First-principles data

[DFT (PBE)] trigonal AlBN2 [P3m1, trigonal], uniaxially strained by +2.4% along [0001], zero transverse strain: E(ε) − E(0) = 9.127 meV per atom, uniaxial normal stress (compression negative) = 14.19 GPa
[DFT (PBE)] cubic Cu3Bi [Fm-3m, cubic]: V/N = 16.8 Å^3/atom
[DFT (PBE)] orthorhombic ordered Si0.5Ge0.5 [Pmma, orthorhombic]: lattice parameter a = 3.956 Å, unit-cell parameter b = 3.962 Å, c lattice constant = 5.597 Å, density = 3.812 g/cc, mean distance to the closest neighbouring atom = 2.405 Å, shortest distance between silicon and a neighbouring atom = 2.385 Å
[r2SCAN meta-GGA] triclinic Si2GeN4 [P1, triclinic], +0.5% [010] uniaxial strain: V/N = 11.1 Å^3/atom
[rev-vdW-DF2] Pt3TeSSe4 [Cm], at 1 GPa: electronic DOS in a window of about ±0.2 eV centered on the Fermi energy = 0.234 states/eV per atom
[PET-OMat-S (machine-learned potential)] orthorhombic Cu3Al [Pmmn, orthorhombic], +1% isotropic strain within the (010) plane: V/N = 12.5 Å^3/atom
[PET-OMat-S (machine-learned potential)] tetragonal Ca2TiMnBi4 [P-4m2, tetragonal]: formation energy per atom = -0.31 eV per atom
[PBE+D3(BJ)] hexagonal scandium monoselenide [P63mc, hexagonal]: theoretical band gap = 0.00 eV
[PBE+D3(BJ)+SOC] trigonal Ag7In3 [P3m1, trigonal], -2.25% isotropic strain within the (0001) plane: theoretical band gap = 0.00 eV
[PBE+D3(BJ)] trigonal ordered WSe0.5Te1.5 [P-3m1, trigonal], P-3m1 ordering, 20% unlike pairs: V/N = 23.1 Å^3/atom
[r2SCAN meta-GGA] rhombohedral ordered Cd0.5Zn0.5O [R-3m, rhombohedral]: formation energy per atom = -1.35 eV per atom
[EAM (force field)] Fe3CoNi2 [C2/m], -1% uniaxial strain along [001]: E(ε) − E(0) = 0.359 meV per atom, uniaxial normal stress (compression negative) = -1.086 GPa
[DFT (PBEsol)] rhombohedral C3Si2 [R3m, rhombohedral], +1.5% isotropic strain within the (0001) plane: (0001) out-of-plane strain = -0.330 %
[TPSS] rhombohedral ScIn3O6 [R-3, rhombohedral]: CBM effective mass = 0.24 m_0
[DFT (PBEsol)] orthorhombic TiTaAl6 [Cmmm, orthorhombic], -1% isotropic strain within the (001) plane: electronic DOS in a window of about ±0.2 eV centered on the Fermi energy = 0.294 states/eV per atom, E(ε) − E(0) = 3.375 meV per atom, mean in-plane stress (negative in compression) = -3.439 GPa
[DFT (PBEsol)] cubic Na6MnCl8 [Fm-3m, cubic], +1.5% [110] uniaxial strain (remark: doubtful): CBM effective mass = 6.80 m_0
[DFT (PBE)] In3AsSb2 [Imm2], +1.5% uniaxial strain along [100], other dimensions held (remark: without LO-TO splitting): highest phonon wavenumber at q = 0 (without LO–TO splitting) = 189 1/cm
[DFT (PBE)] Ni8In2As [P4/mmm]: lattice parameter a = 3.753 Å, c lattice constant = 10.22 Å
[DFT-LDA] orthorhombic ZrNb3O8 [Cmmm, orthorhombic]: electronic DOS in a window of about ±0.4 eV centered on the Fermi energy = 0.521 states/eV per atom, Voigt–Reuss–Hill shear modulus = 74.13 GPa, VRH Young's modulus = 202.7 GPa, VRH Poisson's ratio = 0.367, polycrystalline longitudinal sound velocity = 7.746 km s⁻¹, polycrystalline transverse sound velocity = 3.551 km s⁻¹
[DFT (PBE)] rock-salt scandium monobismuthide: V/N = 27.4 Å^3/atom
[PET-OMat-S (machine-learned potential)] rhombohedral BiAlO3 [R3m, rhombohedral], +0.5% isotropic strain within the (0001) plane: E(ε) − E(0) = 0.621 meV per atom, mean in-plane stress (negative in compression) = 1.715 GPa
[MACE-MPA-0 (machine-learned potential)] triclinic ScInSnSiO7 [P1, triclinic]: formation energy per atom = -2.47 eV per atom
[PET-OMat-S+D3(BJ) (machine-learned potential)] monoclinic ordered WSe1.75S0.25 [Cm, monoclinic], +0.75% shear deformation between [001] and [010]: E(ε) − E(0) = 0.258 meV per atom, σ_shear = 0.566 GPa
[PW91] orthorhombic Li5CdAg6Sn4 [Fmm2, orthorhombic]: electronic DOS in a window of about ±0.4 eV centered on the Fermi energy = 0.275 states/eV per atom